DFT results

formula	space group	case	functional	remark	result	observed
C12H12CrO6	R3	P = 1.5 GPa	HSE06+D3(BJ)	-	calculated smallest direct gap 4.478 eV	-
Cs2SiF6	Fm-3m	-	evGW0@PBEsol	-	calculated smallest direct gap 11.46 eV	-
zinc-blende InN	-	+2.25% [110]/[001] shear strain	HSEsol	-	calculated smallest direct gap 0.503 eV; strain energy per atom 2.540 meV atom⁻¹; shear stress 2.277 GPa	unstrained InN (zincblende, F-43m): band gap 0.61 eV (direct)
InAlTeSe2	Cm	fixed InAlTeS2 cell	HSE06+D3(BJ)	-	calculated smallest direct gap 1.263 eV; hole effective mass (harmonic mean over directions) 0.497 m_e	-
SrAu2SnSe4	I222	-	DFT-HSE06	-	calculated smallest direct gap 1.747 eV	-
SrO2	Pnma	-	DD-RSH-CAM	-	calculated smallest direct gap 7.393 eV	-
Zn2GePbP4	I-4	-	DFT-r2SCAN	-	calculated smallest direct gap 0.805 eV	-
LiC2N3	Cmcm	-	HSE06+D3(BJ)	-	calculated smallest direct gap 5.474 eV	-
Ge5STe4	R-3m	-	DFT-PBEsol	doubtful: the gap is so narrow that the bands may be crossed or inverted	calculated smallest direct gap 0.094 eV	-
Zn4SeTe2S	Cm	-	SG4	-	calculated smallest direct gap 0.895 eV	-
Bi2S3	P2_1/m	-	r2SCAN+D4	-	calculated smallest direct gap 1.517 eV	Bi2S3 (Pnma): smallest direct gap 1.7 eV (electrodeposited film)
C14H14B2N2O12Pt	P-1	P = 6 GPa	rVV10	doubtful: the cell isn't fully relaxed	calculated smallest direct gap 1.105 eV	-
BaBiSe2F	P4/nmm	-	DFT-HSE06	-	calculated smallest direct gap 1.105 eV	-
AgF2H	R-3m	P = 8 GPa	AM05	-	calculated smallest direct gap 1.756 eV	-
C3H6N6O5	P2_1/c	P = 3 GPa	DD-r2SCANH	-	calculated smallest direct gap 4.520 eV	-
CdPb4S5	I4/mmm	+2% uniaxial strain along [100], other dimensions held	GW (G0W0@HSE06)	-	calculated smallest direct gap 1.456 eV	-